First-principles data

Task: estimate the DFT-PBEsol result for SnPb₂STe₂ [C2/m, no. 12] (C2/m order) (remark: doubtful: it relaxed to a cell whose proportions differ from the given one's by over 8%).
Answer: energy relative to the Imm2 order -0.413 meV/atom

Q: What does DFT-PBEsol give for Sn3SSeTe [C2] (C2 order with 71% unlike pairs) (remark: doubtful: it relaxed to a cell whose proportions differ from the given one's by over 8%)?
A: The energy relative to the Imm2 order is -2.003 meV/atom.

Q: What does DFT-HSE06 give for MgCd2Zn2O5 [Cc]?
A: The energy relative to the Imm2 order is 5.113 meV/atom.

Q: What does N12-SX give for In₂AsPS₆ [Pmmm, no. 47] (remark: doubtful: it includes the strain energy of another functional's geometry)?
A: The energy relative to the Imm2 order is -0.299 meV/atom.